In the lab, AlP (F-43m) shows a smallest direct gap of 3.6 eV (298 K, at zone centre). Calculations on wurtzite aluminum phosphide with DFT-HSE06 yield a theoretical minimum vertical gap between the valence and conduction bands of 3.25 eV.

Calculations on RaBaAlNbO6 (space group F-43m) with DFT-HSE06 yield a theoretical E_g of 4.5 eV.

Calculations on the (001) surface plane of Au2Hf2Ta5Ti (space group No. 51) with DFT-r2SCAN yield a work function φ of 4.6 eV.

With DFT-r2SCAN, we obtain for B8Hf5Tl2 (space group No. 187) a volume per atom of 13 Å3/atom.

Calculations on Ti3Sn9O16 (space group C222) with r2SCAN+U yield an incompressibility of 71 GPa.

Calculations on the hydrogen interstitial (H_i) in zinc silicate-IV with the study of a defect (r2SCAN, against HSE06's band edges) yield a ΔH_f of the defect at E_F = E_VBM + E_g/2 in its most favorable growth limit of 0.14 eV.

Calculations on the (10-1) surface of Tl4SiCS6 (space group P-1) with r2SCAN+rVV10 yield a γ_surf of 0.2 J/m2.

With r2SCAN for the defects, against the other code's G0W0 band edges, we obtain for O5Sc2Ti (space group No. 63) a p-type limit of E_F − E_V(G0W0) of 2.76 eV and a depth of the n-type pinning level below the G₀W₀ quasiparticle CBM of 0.74 eV.

Calculations on Cs3Hf12N16 (space group No. 150) with r2SCAN+rVV10 yield a magnetization M of 0.0 Bohr magnetons per atom.

Calculations on AlGaS4Si (space group No. 82) with DFT-r2SCAN yield a formation enthalpy of -0.7 eV per atom.

With DFT-r2SCAN, we obtain for AlCoFeSi (space group No. 216) a theoretical E_g of 0.0 eV.

With DFT-r2SCAN, we obtain for As4S2Sc5 (space group No. 12) a magnetization M of 0.0 Bohr magnetons per atom.